Computed values

compound & method & remark & minimum Bi–S distance for defect charge -1 [angstrom] & z(Bi) − z(outer atomic plane), charge state q = -1 [angstrom] & Bader (QTAIM) charge of the Bi atom, q = -1 [e] \\
\hline
an adatom of Bi on free-standing monolayer 1T-ZrS2 & HSE & such sites, shapes and spins missed their lab check & 2.52 & 1.40 & 0.22 \\